[rev-vdW-DF2] SnBiSbTe4 (R3m), sheet, 1 layer: E_f = -0.16 eV atom⁻¹